Computed values

compound  theory  remark  valence offset (film less substrate) [eV]  conduction offset (film less substrate) [eV]
R-3m NaN3(01-12) on F-43m ZnS(100)  r2SCAN+rVV10 with HSE06 band edges  -  -1.12  0.71
MoSe2(0001) (P6_3/mmc) grown on Ba3P2O8(0001) (R-3m)  r2SCAN+rVV10 with HSE06 band edges  -  0.40  -5.25
AgInS2(110) (I-42d) grown on CdSnP2(110) (I-42d)  r2SCAN+rVV10 with HSE06 band edges  not checked against measurements  -0.47  -0.22
CdZnTe2(100) (P-4m2) [zincblende (110)] grown on CdTe(110) (F-43m)  r2SCAN+rVV10 with dielectric-dependent hybrid r2SCAN band edges  not checked against measurements  0.11  0.30